Simulation summary

PBEsol predicts that La<sub>6</sub>Co<sub>2</sub>N [No. 12] has an electronic DOS in a window of about ±0.2 eV centered on the Fermi energy of 1.057 states/eV per atom.
PBEsol gives ZrTiAg(0 0 1) [No. 129] (9.3-Å-thick slab) an electronic DOS in a window of about ±0.2 eV centered on the Fermi energy of 1.247 states/eV per atom.
EV93 predicts that Ca<sub>3</sub>PdZn<sub>8</sub>(1 0 0) [No. 12] (13.1-Å-thick slab) has an electronic DOS in a window of about ±0.2 eV centered on the Fermi energy of 0.436 states/eV per atom.
SG4 predicts that Y<sub>2</sub>C electride(11-20) (5.3-Å-thick slab) has an electronic DOS in a window of about ±0.2 eV centered on the Fermi energy of 1.173 states/eV per atom.
HISS gives MgWRh<sub>2</sub> [No. 123] an electronic DOS in a window of about ±0.2 eV centered on the Fermi energy of 0.484 states/eV per atom and a mean Fermi velocity ⟨v<sub>F</sub>⟩ of 6.788 10⁵ m/s.
r2SCAN+SOC gives YAlSi(1 1 0) [No. 109] (4.3-Å-thick slab) an electronic DOS in a window of about ±0.2 eV centered on the Fermi energy of 0.338 states/eV per atom.
HSE06 predicts that a (100)-cut slab of TiCoPtGa (ca. 10 Å thick) has an electronic DOS in a window of about ±0.2 eV centered on the Fermi energy of 0.487 states/eV per atom.
AM05 predicts that Rb<sub>4</sub>PtAs<sub>2</sub>(11-20) [No. 166] (5.8-Å-thick slab) has an electronic DOS in a window of about ±0.2 eV centered on the Fermi energy of 1.132 states/eV per atom.
BEEF-vdW gives LaPd<sub>6</sub>Te<sub>2</sub> [No. 107] an electronic DOS in a window of about ±0.2 eV centered on the Fermi energy of 0.489 states/eV per atom.
PBEsol gives Co<sub>3</sub>PdNi<sub>3</sub>(1 0 0) [No. 107] (6.3-Å-thick slab) an electronic DOS in a window of about ±0.2 eV centered on the Fermi energy of 1.253 states/eV per atom, a degree of spin polarisation around E<sub>F</sub> of -74.17 % and a largest single-site spin moment (m<sub>max</sub>) of 1.956 μ_B.
PBEsol gives HgSbAs [No. 156] an electronic DOS in a window of about ±0.2 eV centered on the Fermi energy of 0.316 states/eV per atom and a mean Fermi velocity ⟨v<sub>F</sub>⟩ of 9.111 10⁵ m/s.
vdW-DF-cx gives Ta<sub>4</sub>WC<sub>5</sub>(1 0 0) [No. 12] (13.5-Å-thick slab) an electronic DOS in a window of about ±0.2 eV centered on the Fermi energy of 0.430 states/eV per atom.
v2-sregTM gives LaYPd<sub>2</sub>In<sub>4</sub> [No. 38] an electronic DOS in a window of about ±0.2 eV centered on the Fermi energy of 0.600 states/eV per atom.
r2SCAN+D3(BJ)-ATM gives Ti<sub>6</sub>In<sub>2</sub>N(10-10) [No. 164] (5.1-Å-thick slab) an electronic DOS in a window of about ±0.2 eV centered on the Fermi energy of 1.557 states/eV per atom.
MS-B86bl predicts that SrCa<sub>2</sub>Au<sub>3</sub>(1 0 1) [No. 123] (13.8-Å-thick slab) has an electronic DOS in a window of about ±0.2 eV centered on the Fermi energy of 0.653 states/eV per atom.
PBEsol predicts that LiPdH(1 1 0) [No. 123] (9.7-Å-thick slab) has an electronic DOS in a window of about ±0.2 eV centered on the Fermi energy of 0.181 states/eV per atom.
HISS+SOC predicts that monoclinic ReTa2S5Se [Cm] has an electronic DOS in a window of about ±0.2 eV centered on the Fermi energy of 0.283 states/eV per atom.
r²SCAN gives the (110) surface of Y4Au5In [P4/mmm] (10.0 Å film) an electronic DOS in a window of about ±0.2 eV centered on the Fermi energy of 0.685 states/eV per atom.
PBEsol gives Ta<sub>5</sub>Ru<sub>6</sub>Ni(0 0 1) [No. 71] (12.8-Å-thick slab) an electronic DOS in a window of about ±0.2 eV centered on the Fermi energy of 0.732 states/eV per atom.
WC gives V<sub>4</sub>Pt(10-11) [No. 166] (10.5-Å-thick slab) an electronic DOS in a window of about ±0.2 eV centered on the Fermi energy of 1.096 states/eV per atom.
PBEsol predicts that Sr<sub>2</sub>Ag(1 0 1) [No. 140] (10.5-Å-thick slab) has an electronic DOS in a window of about ±0.2 eV centered on the Fermi energy of 0.863 states/eV per atom.
vdW-DF3-opt2 predicts that BaRuP [No. 129] has an electronic DOS in a window of about ±0.2 eV centered on the Fermi energy of 0.622 states/eV per atom.
HSE06 predicts that Ti<sub>2</sub>CrCN<sub>2</sub> [No. 71] has an electronic DOS in a window of about ±0.2 eV centered on the Fermi energy of 0.153 states/eV per atom, a degree of spin polarisation around E<sub>F</sub> of -43.71 % and a largest single-site spin moment (m<sub>max</sub>) of 2.458 μ_B.
r2SCAN+SOC gives Mg<sub>2</sub>Ag<sub>2</sub>In [No. 127] (remark: doubtful) an electronic DOS in a window of about ±0.2 eV centered on the Fermi energy of 0.221 states/eV per atom.